DFT results

According to rev-vdW-DF2, Ba3SrI4Br4 (Pm) (remark: doubtful: it includes the strain energy of another functional's geometry) has an energy of mixing ΔE$_{mix}$ (reference states: BaIBr and SrIBr, both in space group Pnma) of 3.250 meV/atom.